Simulation summary

MgGeN2 (space group P3m1), +0.8% uniaxial strain along [0001] | PBE+D3 | volume 12.1 Å³/atom
MgZnSSe (space group No. 156) | DFT-PBEsol | lowest optical phonon at the zone centre (negative if imaginary) 58.80 cm⁻¹